- titanium manganese antimonide TiMnSb [P4/nmm]: HSE near-Fermi-level density of states (DOS, window half-width ≈ 0.2 eV) 0.263 states/eV per atom
- cadmium mercury zinc sulfide CdHgZn6S8 [P3m1]: GGA-PBEsol mean atomic volume 20.5 Å³/atom
- Ag2CaSiSTe3 [Cm]: r²SCAN mean atomic volume 29.4 Å³/atom
- strontium titanium oxide SrTiO3 [P2_1/m], uniaxial strain ∥ [001]: +3%, transverse dimensions constant: r²SCAN static relative permittivity 10.1; vs observed: unstrained SrTiO3 (perovskite, Pm-3m): static permittivity = 300 (298 K)
- Hg3MgS2Te2 [R3m]: optB88-vdW (remark: without LO-TO splitting) maximum zone-center phonon frequency (no LO-TO splitting) 274 cm^-1
- Sc4Hf2AlInC2 [I4/mmm]: GGA-PBEsol near-Fermi-level density of states (DOS, window half-width ≈ 0.4 eV) 0.396 states/eV per atom, G_Hill 96.53 GPa, Young's modulus (Voigt–Reuss–Hill average) 229.3 GPa, ω_max(Γ) of the simulation cell 580.6 cm^-1, Sc2HfInC–Sc2HfAlC mixing energy (P4/mmm endmembers as reference) 0.948 meV per atom, Poisson's ratio (Voigt–Reuss–Hill average) 0.188
- FePtNi10 [C2/m]: optB86b-vdW (remark: doubtful: it includes the strain energy of another functional's geometry) enthalpy of formation -0.04 eV per atom
- Cu2BaGeSe4 [I222], +0.75% biaxial strain parallel to (001): r2SCAN+rVV10 mean atomic volume 25.6 Å³/atom
- indium gallium sulfide InGaS3 [Cmc2_1], -1.5% biaxial strain parallel to (010): rVV10 lowest zone-center optical phonon frequency (negative if imaginary) 38.78 cm^-1
- ZrAsSe [Immm]: r2SCAN+SOC mean atomic volume 20.7 Å³/atom
- Mg3MoP4 [Pmn21], -0.5% uniaxial strain along [100]: r²SCAN lowest zone-center optical phonon frequency (negative if imaginary) 61.99 cm^-1
- lanthanum gold fluoride LaAu5F8 [I-4m2]: r²SCAN enthalpy of formation -1.65 eV per atom
- scandium cobalt aluminum germanide Sc3CoAl3Ge2 [P-62m], +1% biaxial strain parallel to (10-10): SevenNet-l3i5 (machine-learned potential) E_strain 1.688 meV per atom, mean biaxial stress (tension positive) 1.575 GPa
- YSbV2O8 [I-4m2]: HSE lowest zone-center optical phonon frequency (negative if imaginary) -126.0 cm^-1
- ZnGe2O5 [C2/c]: r²SCAN (remark: doubtful) m_h* (harmonic average over directions) 2.419 m₀
- intermetallic Hf3Fe2CoPt6 [C2/m]: MACE-MPA-0 (machine-learned potential) isotropic aggregate V_S 2.557 km/s, elastic Debye temperature θ_D 342.0 K
- ZnPbSSe [P3m1]: optB86b-vdW m_e* 0.19 m₀
- PbSnSeTe [Pmm2]: DFT-LDA mean atomic volume 30.0 Å³/atom
- scandium tantalum niobium oxide Sc2TaNbO8 [P2]: GGA-PBEsol computed bandgap energy 3.72 eV
- intermetallic LaCo3Pd2 [Cmmm], -2% strain applied along the [010] axis: r²SCAN computed bandgap energy 0.00 eV
- barium lead oxide BaPb2O3 [Imma]: r²SCAN enthalpy of formation -1.79 eV per atom
- LaAgGa2Al [Imm2]: HSE (remark: doubtful: it includes the strain energy of another functional's geometry) enthalpy of formation -0.55 eV per atom
- ZrPt2S2Se4 [P3m1], +1.5% shear strain between [11-20] and [1-100]: r2SCAN+D3(BJ) (remark: without LO-TO splitting) maximum zone-center phonon frequency (no LO-TO splitting) 325 cm^-1
- 1T-SiTe2, -1% strain applied along the [11-20] axis: r2SCAN+D3(BJ) a 3.788 Å, cell parameter along the c axis 6.741 Å, density 5.662 g cm⁻³, ⟨d_NN⟩ 2.703 Å, minimum distance from Si to its nearest neighbors 2.703 Å, maximum distance from Si to its first-shell neighbors 2.715 Å; vs observed: unstrained SiTe2 (CdI2 type, P-3m1): density = 4.39 g/cm³ (pycnometry)